DFT results

Within transition-state theory on optB88-vdW//r2SCAN+rVV10, the reaction O-H* + HfCl4 → O-HfCl3* + HCl at a full inhibitor layer of ethanol (bound by EtOH + OH* → C2H5O* + H2O; 4.7 per nm²), less one molecule per cell, on amorphous Ta2O5 with 4.7 OH per 100 Å² of surface (supercell area 1.27 nm², p_gas = 10 Pa) (remark: not checked against measurements; one patch of a glass that a learned potential made; the slab has a lower form; with estimated vibrations) is found to have a Arrhenius activation energy of the reaction from the adsorbed state (250 °C) of 0.26 eV, a log10 of the rate constant of the reaction from the adsorbed state in s⁻¹ (250 °C) of 10.6, a log10 of the reverse rate constant in s⁻¹ (250 °C) of 8.3 and a log10 of the reaction probability per collision (250 °C) of 0.0.
the reaction (Cp)* → cyclo[CCHCHCHCH]* + H* on Mo(111) was studied in harmonic transition-state theory on r2SCAN+rVV10//rev-vdW-DF2 (remark: the same calculation in rev-vdW-DF2 missed its lab check on barriers), where its log10 of the forward rate constant in s⁻¹ (200 °C) equals 3.5, its log10 of the forward rate constant in s⁻¹ (300 °C) equals 5.1, its log10 of the forward rate constant in s⁻¹ (400 °C) equals 6.2 and its log10 of the backward rate constant in s⁻¹ (300 °C, per site at unit coverages) equals 2.7.
Within RPBE on r2SCAN geometries, slip along [001] on the (110) plane of RhAl (Pm-3m) (ε∥ = −2% (biaxial, in-plane, tension positive)) (remark: not checked against measurements) is found to have a unstable stacking fault energy (relaxed only along the normal) of 1291 mJ/m².
AlB2-type NbB2 (P6/mmm) (J ⟂ [0001] within the (11-20) surface plane, single crystal, Fuchs-Sondheimer-type diffuse surfaces with p = 0) was studied in r2SCAN + a Boltzmann size-effect model (remark: not checked against measurements; its bulk resistivity comes from a calculation that missed its lab check), where its thin-film resistivity at 295 K (5 nm thick) equals 16.2 μΩ cm, its thin-film resistivity at 295 K (10 nm thick) equals 13.0 μΩ cm and its thin-film resistivity at 295 K (20 nm thick) equals 11.3 μΩ cm.
Within r2SCAN+rVV10//rev-vdW-DF2, the reaction Ni(tmeda)Cl2* → Ni(CH3N(CH2)CH2CH2N(CH3)CH3)Cl2* + H* on Al/Ni-terminated NiAl(110) (tmeda: tetramethylethylenediamine) (remark: the same calculation in rev-vdW-DF2 missed its lab check; may be bound too weakly, as this method favours another spin; the barrier may be too low, as DFT didn't follow the whole path) is found to have an activation barrier from the adsorbed reactant of 1.31 eV and an energy of the transition state relative to the gas-phase reactant of -0.14 eV.
A Ga atom (neighbours O at 1.80, 1.82, 1.83 and 1.94 Å; nearest metal Ga at 3.13 Å; 2.49 Å from the defect) at interstitial H (charge +1; as a hydroxyl; nearest metals Ga at 2.5 Å, Zn at 2.5 Å, In at 3.0 Å, Ga at 3.4 Å and In at 3.4 Å) in In-Ga-Zn oxide (amorphous, 1:4:1 metal atomic ratio) was studied in r²SCAN (remark: such values missed their lab check; a learned potential made the glass), where its quadrupole coupling C_Q of ⁷¹Ga equals 17.7 MHz and its field-gradient asymmetry η equals 0.43.
gaseous CH3C(CH2)OH (N2 bath gas at 100 Pa, reactant at 10 Pa) was studied in unimolecular rate theory on ωB97M(2)//PBE0-D3(BJ) (remark: the same calculation in ωB97M-V missed its lab check on main-group rates; faster routes may be missing), where its log10 of an upper bound on the total one-step unimolecular decomposition rate in s⁻¹ (100 °C) equals -32.2, its log10 of an upper bound on the total one-step unimolecular decomposition rate in s⁻¹ (200 °C) equals -21.9, its log10 of an upper bound on the total one-step unimolecular decomposition rate in s⁻¹ (300 °C) equals -15.1, its log10 of an upper bound on the total one-step unimolecular decomposition rate in s⁻¹ (400 °C) equals -10.3 and its temperature at which an upper bound on the total one-step unimolecular decomposition rate reaches 0.01 s⁻¹ equals 695 °C.
An O atom (bonded to 2 In and 2 Zn at 1.99 to 2.23 Å) in amorphous In-Ga-Zn oxide (In:Ga:Zn = 1:2:1) (defect-free, quenched sample 3) was studied in r²SCAN (remark: such values missed their lab check; a learned potential made the glass), where its quadrupole coupling C_Q of ¹⁷O equals -2.45 MHz and its field-gradient asymmetry η equals 0.59.